DFT results

Task: estimate the r2SCAN+U result for Mn5Sr5O13 [P4/m].
Answer: CBM effective mass 0.82 m₀

Q: What does r²SCAN give for Sr6IrC2N7 [P2_12_12]?
A: The CBM effective mass is 8.40 m₀.

Task: estimate the r²SCAN result for Cs2I3O8(IO3) [P63].
Answer: CBM effective mass 2.70 m₀

Task: estimate the r2SCAN+rVV10 result for RbKAu2S2 [Amm2].
Answer: CBM effective mass 0.48 m₀

Q: What does r²SCAN give for Rb2Ca2S3O12 langbeinite?
A: The CBM effective mass is 0.54 m₀.

Q: What does r²SCAN give for PtCuSbS3 [P2_12_12_1]?
A: The CBM effective mass is 0.63 m₀.

Q: What does r2SCAN+rVV10 give for OsK2Br6 [C2/m]?
A: The CBM effective mass is 5.70 m₀.

Q: What does r2SCAN+U give for UTl2KBr6 [R3]?
A: The CBM effective mass is 2.60 m₀.

Task: estimate the r2SCAN+rVV10 result for Cd2Cs2Po2S [C2/m].
Answer: CBM effective mass 0.19 m₀

Task: estimate the r²SCAN result for LuNb3P6O24 [R3].
Answer: CBM effective mass 7.00 m₀

Task: estimate the r2SCAN+rVV10 result for SeOF2 [Pca2_1].
Answer: CBM effective mass 1.10 m₀

Q: What does r²SCAN give for alpha-PbAlO4B?
A: The CBM effective mass is 0.92 m₀.

Task: estimate the r2SCAN+U result for Ni2O5S [C2/m].
Answer: CBM effective mass 14.00 m₀

Task: estimate the r2SCAN+rVV10 result for LiPuCl6 [P-31m].
Answer: CBM effective mass 18.00 m₀

Task: estimate the r²SCAN result for TlCuS2O8 [P-3].
Answer: CBM effective mass 7.30 m₀

Task: estimate the r2SCAN+rVV10 result for C16H10N4O5 [C2/c].
Answer: CBM effective mass 3.70 m₀

Task: estimate the r2SCAN+rVV10 result for AuPd2F11 [Ibam].
Answer: CBM effective mass 9.00 m₀

Task: estimate the r²SCAN result for LuBaF5 [C2/c].
Answer: CBM effective mass 0.59 m₀

Task: estimate the r2SCAN+rVV10 result for CaYCuTe3 [P21/m].
Answer: CBM effective mass 0.40 m₀

Q: What does r²SCAN give for Al2VO7H3 [C2/m]?
A: The CBM effective mass is 13.00 m₀.

Task: estimate the r2SCAN+U result for VTl2F6 [Immm].
Answer: CBM effective mass 8.30 m₀

Q: What does r²SCAN give for cubic Ba2BiTaO6 [Fm-3m]?
A: The CBM effective mass is 1.10 m₀.

Q: What does r²SCAN give for FePS [P2_1/c]?
A: The CBM effective mass is 2.00 m₀.

Q: What does r²SCAN give for Li2ScCl5 [Cmcm]?
A: The CBM effective mass is 2.60 m₀.

Q: What does r²SCAN give for CsH2PO3 [P2_1/c]?
A: The CBM effective mass is 3.10 m₀.

Task: estimate the r²SCAN result for AlTa(PO4)2(SO4) [Cc].
Answer: CBM effective mass 4.20 m₀

Q: What does r2SCAN+rVV10 give for Bi2CeTl3S6 [C2/m]?
A: The CBM effective mass is 0.28 m₀.

Q: What does r²SCAN give for Be3SrO4 [P-62c]?
A: The CBM effective mass is 0.52 m₀.

Q: What does r²SCAN give for ScAgSrSe3 [P2_1/m]?
A: The CBM effective mass is 0.59 m₀.

Q: What does r2SCAN+rVV10 give for C10H4O4Pb [P-1]?
A: The CBM effective mass is 4.90 m₀.

Q: What does r2SCAN+U give for MoTl2Cl2F4 [C2/m]?
A: The CBM effective mass is 20.00 m₀.

Q: What does r²SCAN give for cubic Mg3As2 [Ia-3]?
A: The CBM effective mass is 0.33 m₀.